According to SevenNet-0 (machine-learned potential), Rh2AuGe (Fm-3m) (on the lattice of Rh2CuGe) has a K0 of 363 GPa.
At the HSE06 level, monoclinic Ga₂S₃ (Cc) (+1.2% biaxial strain in the (001) plane) shows an electron effective mass m* of 0.28 m_e.
At the HSE06 level, UAuSb₂ (P4/nmm) (+3% biaxial strain in the (001) plane) shows a density of states N(E) averaged over approximately EF ± 0.4 eV of 0.474 states/eV per atom.
At the r2SCAN level, CaPbSeS (P4mm) shows a single-crystal elastic constant C13 of 18.52 GPa, a single-crystal elastic constant C33 of 127.5 GPa, a single-crystal elastic constant C44 of 21.50 GPa, a ν_VRH of 0.253, a longitudinal sound speed in the polycrystalline material of 4.188 km/s and a transverse elastic wave velocity in the polycrystal of 2.410 km/s.
At the r2SCAN+D3(BJ) level, C₂₂H₁₀Cl₄N₂ (P1̄) (at 2 GPa) shows a first-shell H bond distance (max.) of 1.084 angstrom and a relative volume change of -10.86 %.
According to PBEsol+SOC, WMnFeZn (F4̄3m) has a density of states N(E) averaged over approximately EF ± 0.2 eV of 0.934 states/eV per atom, a largest atomic spin magnetic moment of 0.632 Bohr magnetons and a magnitude of the largest atomic orbital magnetic moment of 0.027 Bohr magnetons.
According to PET-OMat-S (machine-learned potential), HfCoGe (Pnma) (+3% biaxial strain in the (010) plane) has a V/N of 16 A^3/atom.
According to HSE06, B₂Al₄As₅P (P3m1) has an electron effective mass m* of 0.17 m_e.